We ran DFT-PBEsol on Pt8GeSi3 (C2/m) and found that its density of states within about 0.4 eV of the Fermi energy is 0.260 states/eV per atom. When the V_Cd (q = 0) defect in AgCd (Pm3̄m) (calculated in a cell of 32 atoms) is calculated with DFT (LDA), the density of states within about 0.4 eV of the Fermi energy is 0.289 states/eV per atom.